Computed values

Au$_{4}$Nb (I4/m, No. 87), -1.6% uniaxial strain along [001] by r2SCAN → volume 17.4 Å³ per atom
Y6Pb3O2 (I4/mmm) by LDA → density of states within about 0.4 eV of the Fermi level 0.513 states/eV per atom, shear modulus (Hill average) 43.49 GPa, Young's modulus (Hill average) 111.0 GPa, elastic constant C11 140.8 GPa, elastic constant C12 66.72 GPa, elastic constant C13 44.06 GPa